Computed values

TiHfO4 (space group Pc, No. 7) (-1.5% axial strain in the [001] direction) was studied in PET-OMat-S (machine-learned potential), where its total energy per atom referenced to zero strain equals 2.295 meV per atom and its tension-positive uniaxial stress equals -4.509 GPa.
Sn2Ge3SiN8 (space group C2, No. 5) (+3.6% biaxial strain parallel to (001), zero out-of-plane strain) was studied in PBE, where its total energy per atom referenced to zero strain equals 36.55 meV per atom and its average in-plane normal stress (+ tensile, − compressive) equals 12.40 GPa.
PbScY (space group I4/mmm, No. 139) (-0.75% biaxial strain parallel to (001)) was studied in PET-OMAD-S (machine-learned potential), where its total energy per atom referenced to zero strain equals 1.074 meV per atom and its average in-plane normal stress (+ tensile, − compressive) equals -0.886 GPa.
Within r2SCAN, HfGeO4 (space group Cmmm, No. 65) (under +1.8% shear between [001] and [100]) is found to have a total energy per atom referenced to zero strain of 2.006 meV per atom and a τ of 3.271 GPa.
CdPTe3 (space group C2/m, No. 12) (-4.5% biaxial strain parallel to (001), zero out-of-plane strain) was studied in PBE+D3(BJ) (remark: doubtful), where its total energy per atom referenced to zero strain equals 34.31 meV per atom.
Within PET-OMAD-S (machine-learned potential), Hf2N2O (space group Cm) (+6.75% shear strain between [010] and [100]) is found to have a total energy per atom referenced to zero strain of 23.19 meV per atom and a τ of 9.417 GPa.
Zr5Sn3Se (space group P63/mcm) (-1.6% biaxial strain in the (0001) plane) was studied in PET-OMAD-S (machine-learned potential), where its total energy per atom referenced to zero strain equals 8.617 meV per atom and its average in-plane normal stress (+ tensile, − compressive) equals -4.233 GPa.
Within MACE-MPA-0+D3(BJ) (machine-learned potential), BiSbTe2 (space group P3m1) (+2.4% uniaxial strain along [1-100]) is found to have a total energy per atom referenced to zero strain of 2.078 meV per atom and a tension-positive uniaxial stress of 0.847 GPa.
Within PET-OMAD-S (machine-learned potential), In6PAs5 (space group P3m1) (-1.2% biaxial strain in the (0001) plane) is found to have a total energy per atom referenced to zero strain of 2.818 meV per atom and an average in-plane normal stress (+ tensile, − compressive) of -1.389 GPa.
Within PET-OMat-S+D3(BJ) (machine-learned potential), ZrSiTe (space group P4/nmm) (+1% biaxial strain in the (100) plane, other dimensions held) is found to have a total energy per atom referenced to zero strain of 2.945 meV per atom and an average in-plane normal stress (+ tensile, − compressive) of 2.196 GPa.
Y2LuLaO6 (space group Pm, No. 6) (under uniaxial strain of -3% in the [010] direction, other dimensions fixed) was studied in PBEsol, where its total energy per atom referenced to zero strain equals 10.24 meV per atom and its tension-positive uniaxial stress equals -7.774 GPa.
AlGa6As7 (space group R3m, No. 160) (-1.5% axial strain in the [1-100] direction) was studied in PET-OMAD-S (machine-learned potential), where its total energy per atom referenced to zero strain equals 1.557 meV per atom and its tension-positive uniaxial stress equals -1.466 GPa.
Within PBE+D3(BJ), MoWS2Se2 (space group P-6m2, No. 187) (-0.5% biaxial strain parallel to (0001)) is found to have a total energy per atom referenced to zero strain of 0.768 meV per atom and an average in-plane normal stress (+ tensile, − compressive) of -1.331 GPa.
Within PBEsol, AlGa2Sb3 (space group Pm, No. 6) (under uniaxial strain of +2% in the [001] direction, other dimensions fixed) is found to have a total energy per atom referenced to zero strain of 3.349 meV per atom and a tension-positive uniaxial stress of 1.960 GPa.
Mo4S3Se5 (space group P3m1, No. 156) (+1.6% biaxial strain parallel to (0001), zero out-of-plane strain) was studied in PBE+D3(BJ), where its total energy per atom referenced to zero strain equals 7.037 meV per atom and its average in-plane normal stress (+ tensile, − compressive) equals 3.767 GPa.
Cd3TeO6 (space group P21/c, No. 14) (+3% biaxial strain parallel to (010)) was studied in PET-MAD-S 1.6 (machine-learned potential), where its total energy per atom referenced to zero strain equals 13.55 meV per atom and its average in-plane normal stress (+ tensile, − compressive) equals 5.551 GPa.
Cs2NaInCl6 (space group Fm-3m) (+1.6% biaxial strain in the (001) plane, other dimensions held) was studied in PBEsol, where its total energy per atom referenced to zero strain equals 1.893 meV per atom and its average in-plane normal stress (+ tensile, − compressive) equals 0.761 GPa.
Within PET-OMAD-S (machine-learned potential), NbTaN2 (space group P-6, No. 174) (-4.5% axial strain in the [0001] direction) is found to have a total energy per atom referenced to zero strain of 40.80 meV per atom and a tension-positive uniaxial stress of -26.19 GPa.
alpha-Li2O (-0.8% biaxial strain parallel to (111)) was studied in rigid-ion Morse (force field), where its total energy per atom referenced to zero strain equals 0.794 meV per atom and its average in-plane normal stress (+ tensile, − compressive) equals -1.954 GPa.
Within LDA, InSc2N3 (space group I4/mmm, No. 139) (-2.25% axial strain in the [001] direction) is found to have a total energy per atom referenced to zero strain of 5.874 meV per atom and a tension-positive uniaxial stress of -7.582 GPa.
GaAlSb2 (space group R3m) (+2% biaxial strain in the (0001) plane, other dimensions held) was studied in LDA, where its total energy per atom referenced to zero strain equals 9.350 meV per atom and its average in-plane normal stress (+ tensile, − compressive) equals 2.531 GPa.
Within PET-OMat-S (machine-learned potential), Ni2PtFe (space group Pmma, No. 51) (-2.4% axial strain in the [100] direction) is found to have a total energy per atom referenced to zero strain of 6.414 meV per atom and a tension-positive uniaxial stress of -7.147 GPa.
Within WC, B1 InN (under +1.5% shear between [110] and [001]) (remark: doubtful: it includes the strain energy of another functional's geometry) is found to have a total energy per atom referenced to zero strain of 1.071 meV per atom.
Zn3Hg2SeTe4 (space group Imm2, No. 44) (-3% biaxial strain parallel to (001)) was studied in PET-OMat-S (machine-learned potential), where its total energy per atom referenced to zero strain equals 8.877 meV per atom and its average in-plane normal stress (+ tensile, − compressive) equals -1.559 GPa.
WTa2CN2 (space group Amm2, No. 38) (+1.6% biaxial strain parallel to (100)) was studied in PET-MAD-S 1.6 (machine-learned potential), where its total energy per atom referenced to zero strain equals 10.55 meV per atom and its average in-plane normal stress (+ tensile, − compressive) equals 9.612 GPa.
Mo4Se7Te (space group Cm, No. 8) (under uniaxial strain of +2% in the [001] direction, other dimensions fixed) was studied in PET-OMat-S+D3(BJ) (machine-learned potential), where its total energy per atom referenced to zero strain equals 4.201 meV per atom and its tension-positive uniaxial stress equals 3.184 GPa.
Within PBE+D3(BJ), MgTe (space group Fm-3m) (-2% uniaxial strain along [111]) is found to have a total energy per atom referenced to zero strain of 2.558 meV per atom and a tension-positive uniaxial stress of -1.599 GPa.
Ti2Zr2HfN5 (space group R3m, No. 160) (-1.5% biaxial strain parallel to (0001)) was studied in PBEsol (remark: doubtful), where its total energy per atom referenced to zero strain equals 7.807 meV per atom.
Within CHGNet 0.3.0 (machine-learned potential), ZrHfO4 (space group P21/c, No. 14) (+1.5% biaxial strain parallel to (001)) is found to have a total energy per atom referenced to zero strain of 5.213 meV per atom and an average in-plane normal stress (+ tensile, − compressive) of 4.191 GPa.
Ge2SiN4 (space group Cc, No. 9) (-0.75% biaxial strain parallel to (001)) was studied in PBEsol (remark: doubtful), where its total energy per atom referenced to zero strain equals 1.802 meV per atom.
Within rev-vdW-DF2, Ga3N2Sb (space group P3m1, No. 156) (+0.75% biaxial strain parallel to (0001)) is found to have a total energy per atom referenced to zero strain of 1.354 meV per atom and an average in-plane normal stress (+ tensile, − compressive) of 1.854 GPa.
Within PET-OMat-S (machine-learned potential), MoWGe2Si2 (space group P4mm, No. 99) (-0.5% axial strain in the [110] direction) is found to have a total energy per atom referenced to zero strain of 0.434 meV per atom and a tension-positive uniaxial stress of -1.911 GPa.